Simulation summary

DFT-r2SCAN gives neodymium hafnium nitride (Nd5Hf3N8) (space group R-3m, #166) a density ρ of 9.70 g cm⁻³, a formation energy with respect to competing phases of 41 meV per atom and an electronic density of states at the Fermi level N(EF) of 0.22 per eV per atom. r2SCAN+rVV10 gives SiN2 (space group Pa-3) a density ρ of 4.27 g cm⁻³, a formation energy with respect to competing phases of 326 meV per atom and a cohesive energy (E_coh) of 5.53 eV/atom. DFT-r2SCAN gives copper beryllium gallium selenide (CuBe2GaSe4) (space group I-4, #82) a density ρ of 5.02 g cm⁻³, a formation energy with respect to competing phases of 18 meV per atom and a cohesive energy (E_coh) of 3.79 eV/atom. r2SCAN+rVV10 predicts that Hg3BeTe4 (space group P-43m) has a density ρ of 7.46 g cm⁻³, a formation energy with respect to competing phases of 28 meV per atom and a cohesive energy (E_coh) of 2.22 eV/atom.